Computed values

A Zn atom (bonded to 4 O; 3.32 Å from the defect) at an O vacancy holding two H (charge +2; as one H on metal and a hydroxyl; the missing O was bonded to 1 In, 1 Ga and 2 Zn; nearest metals Ga at 1.8 Å, Zn at 2.1 Å, In at 2.3 Å, Zn at 2.5 Å and Zn at 3.3 Å) in InGaZnO4 (amorphous, quench rate = 270 K/ps) was studied in r2SCAN (remark: not checked against measurements; a learned potential made the glass; without the cell's charged background, about 0.2 eV higher per unit of positive charge; with the core hole its sign may differ), where its initial-state Zn 1s core-level shift (CLS) from the mean Zn binding energy in the defect-free film equals -0.04 eV and its Zn 1s BE shift (initial state only, same atom, defective minus pristine) equals 0.17 eV.